Simulation summary

cubic barium stannate (No. 221), Fe substituting for Sn (Fe(Sn)), 25% Fe by HSE -> theoretical energy gap between occupied and unoccupied states 0.000 eV, cell spin magnetic moment 4 μ_B, largest local magnetic moment (spin contribution) 3.843 μ_B
θ-alumina (No. 12), neutral Al vacancy defect (v(Al)) (4-fold site), 30-atom cell by GGA-PBEsol -> cell spin magnetic moment 2.999 μ_B, largest local magnetic moment (spin contribution) 0.613 μ_B